Simulation summary

| compound | space group | case | lab value | method | remark | result |
|---|---|---|---|---|---|---|
| alpha-Bi$_{8}$K$_{2}$Se$_{13}$ | - | - | Bi8K2Se13 (β, P21/m): optical gap = 0.59 eV (infrared absorption) | HSE | - | computed widest gap in the density of states around E$_{F}$ 1.352 eV; computed electronic gap between occupied and empty levels 1.352 eV |
| La2YNi2B2N3 | I4/mmm | (100) surface, 3.6 Å film | - | r2SCAN+rVV10 | doubtful | mean density of states in a window of roughly ±0.2 eV centred on E$_{F}$ 0.443 states/eV per atom |
| NaS$_{2}$Tb | R-3m | (11-20) surface, t$_{film}$ = 4.0 Å | - | HISS | - | ionization potential 6.35 eV |
| GeLaPd$_{2}$Sb | P4/nmm | - | - | HSE | doubtful: it includes the strain energy of another functional's geometry | E$_{form}$ -1.09 eV atom⁻¹ |
| Cu$_{2}$NiSr | R-3m | (10-10) surface, t$_{film}$ = 7.1 Å | - | GGA-PBEsol | - | surface energy 1.41 J/m^2 |
| Cd$_{3}$PbSe$_{2}$Te$_{2}$ | Amm2 | (010) surface, t$_{film}$ = 5.0 Å | - | DFT-LDA | - | CBM depth below vacuum 4.49 eV |
| AlNbZn$_{2}$ | P4/mmm | neutral N at an interstitial site (N$_{\mathrm{i}}$), 32-atom simulation cell, with respect to the elemental phases | - | OFR2 | doubtful: it includes the strain energy of another functional's geometry | defect formation enthalpy ΔH$_{f}$ 0.60 eV |
| C$_{2}$N$_{2}$NbTi$_{3}$ | R3m | - | - | PET-MAD-S 1.6 (machine-learned potential) | - | min. optical phonon freq. at Γ (imag. as negative) 122.3 cm^-1 |
| ordered NaIn$_{0.5}$Ga$_{0.5}$Se$_{2}$ | I-4 | (100) surface, t$_{film}$ = 10.1 Å | - | GGA-PBEsol | - | CBM depth below vacuum 4.10 eV |
| InN$_{3}$Zr$_{4}$ | P6$_{3}$/mmc | substitutional P on the N site (PN) (site 2 of 2), substitution level 1/18 | - | GGA-PBEsol | - | ΔE$_{sub}$ 2.48 eV |
| Ge$_{6}$MoVW | Fmm2 | (100) surface, t$_{film}$ = 9.3 Å | - | r²SCAN | - | mean density of states in a window of roughly ±0.2 eV centred on E$_{F}$ 0.553 states/eV per atom; spin polarization near the Fermi level -2.50 %; largest atomic spin magnetic moment 2.306 μ_B |
| Sc2RuZn4 | P4/nmm | (100) surface, 6.7 Å film | - | PET-OMat-S (machine-learned potential) | - | surface energy 1.26 J/m^2 |